First-principles data

r²SCAN run on InGaZnO4 (amorphous, low density, 4.75 g/cm³), O atom (neighbours Ga at 1.81 Å (which has 4 O), Zn at 1.99 Å (4 O), In at 2.04 Å (3 O); 2.85 Å from the defect) at an O vacancy holding one H (charge 0; as H on metal; the missing O was bonded to 2 In and 1 Ga; nearest metals Ga at 1.7 Å, In at 1.9 Å, Ga at 3.3 Å, In at 3.4 Å and Zn at 3.7 Å) (remark: not checked against measurements; a learned potential made the glass; this form is never the stable one in HSE06) finished: ¹⁷O isotropic hyperfine coupling constant = -63.3 MHz, smallest-magnitude ¹⁷O A-tensor principal component = -48.0 MHz, intermediate-magnitude principal value of the ¹⁷O hyperfine tensor = -48.6 MHz, largest-magnitude principal value of the ¹⁷O hyperfine tensor = -93.2 MHz